DFT results

PBEsol+SOC gives Na3Ag2AuC6 in #12 (remark: doubtful: it includes the strain energy of another functional's geometry) a formation energy of 0.43 eV per atom.

SCAN predicts that LaYGaAl in #38 has a formation energy of -0.59 eV per atom.

PBEsol predicts that KHI2 in #15 has a formation energy of -0.87 eV per atom.

r²SCAN gives InGaAl2P3As in #8 a formation energy of -0.57 eV per atom.

PET-OMat-S (machine-learned potential) gives Ta3IrGa5 in #189 a formation energy of -0.12 eV per atom.

mBEEF gives In3Ga5P2As6 in #160 (remark: doubtful: it includes the strain energy of another functional's geometry) a formation energy of -0.34 eV per atom.

PET-OMat-S (machine-learned potential) gives Mn2Sb in P4/nmm (remark: not the ground state) a formation energy of 0.06 eV per atom. Experimentally, it has a formation enthalpy of -7.8 kcal/mol, or -0.113 eV/atom (298 K).

HSE06 gives HgRhNiIn in #216 a formation energy of -0.18 eV per atom.